Q: What does r²SCAN+rVV10 give for the reaction HfCp(OMe)3 → Hf(C5H5)(OMe)2* + OMe* (HfCp(OMe)3 = (cyclopentadienyl)trimethoxohafnium) at a full inhibitor layer of bis(dimethylamino)dimethylsilane (bound by SiMe2(NMe2)2 → SiC6H17N2* + ½ H2; 1.9 per nm²) on clean (0001) facet of Ru (1.57 nm² periodic slab model) (remark: the inhibitors move aside, over an unknown barrier)?
A: The atoms-in-molecules (AIM) charge of the reacting Ru atom at the transition state is 0.16 e, the atoms-in-molecules (AIM) charge of the reacting Hf atom at the transition state is 2.47 e and the atoms-in-molecules (AIM) charge of the reacting O atom at the transition state is -1.16 e.